{"formula": "low-density amorphous InGaZnO4 (4.75 g/cm³)", "case": "O atom (bonded to 3 In; 3.95 Å from the defect) at interstitial H (charge -1; as a hydroxyl; nearest metals Ga at 2.5 Å, Zn at 2.5 Å, Ga at 2.9 Å, Zn at 2.9 Å and Zn at 3.2 Å)", "xc": "LAK on r²SCAN geometries", "remark": "such values missed their lab check; a learned potential made the glass; metals trap two of the electrons, and in HSE06 such forms are almost never as stable as charge +1; includes a lasting rearrangement of the glass", "¹⁷O QCC (C_Q) [MHz]": -4.70}